crystal  space group  case  measured  functional  remark  result
GaAl3O6  Pm  +1.6% biaxial strain in the (001) plane  -  PET-OMAD-S (machine-learned potential)  -  strain energy 7.652 meV atom⁻¹; average in-plane normal stress (+ tensile, − compressive) 7.835 GPa
rhombohedral C2WZr  No. 166  -  -  LDA  doubtful  mass per unit volume 11.14 g cm⁻³
tetragonal C2MnNi4Si  No. 140  -  -  PBE  -  cell parameter a 5.168 Å; unit cell dimension c 11.68 Å
CuPt-ordered Ga2AsSb  R3m  -  -  PBE  doubtful  electronic DOS in a window of about ±0.2 eV centered on the Fermi energy 0.028 states/eV per atom
tetragonal Ba2CoHgO4  No. 123  -  -  PBE  -  magnetic moment per atom 0.2 Bohr magnetons per atom
VP2O7  P21  -  -  HSE06  -  calculated band-gap energy 2.8 eV
B1 BrLi  -  pressurized to 3 GPa  BrLi (NaCl structure, Fm-3m) at ambient pressure: band gap = 7.6 eV  HSE06@PBE  -  calculated band-gap energy 6.6 eV
monoclinic AlAs3Ga2N6  No. 8  -  -  PBEsol  -  atomic volume 13 Å3/atom
tetragonal Al2BiO6Sc  No. 123  -  -  LDA  -  calculated band-gap energy 2.0 eV
WMoS2Se2  P-6m2  -1% uniaxial strain along [1-100]  -  PBE+D3(BJ)  -  lowest ω_opt(Γ) (< 0 if imaginary) 29.53 cm^-1
orthorhombic Pb2STe  No. 69  pressurized to 4 GPa  -  PBEsol  -  electronic DOS in a window of about ±0.2 eV centered on the Fermi energy 0.342 states/eV per atom
tetragonal Cu3Ni  No. 123  -  -  PBEsol  -  atomic volume 11 Å3/atom